First-principles data

Calculations on the Sc–F complex (Sc_Hf–F_O) in ordered Hf₀.₅Zr₀.₅O₂ (Pc) (spin-1/2 center of approximate C1 symmetry in the -1 charge state, on the O site bonded to 2 Hf and 1 Zr (mean bond length 2.11 Å), polar o-phase, Hf and Zr ordered on alternate (001) planes) with r2SCAN on HSE06 geometries yield a net spin on all the F atoms of 0.01 electrons, a net spin on all the Hf atoms of 0.13 electrons, a net spin on all the O atoms of 0.29 electrons, a net spin on all the Sc atoms of 0.00 electrons and a net spin on all the Zr atoms of 0.57 electrons.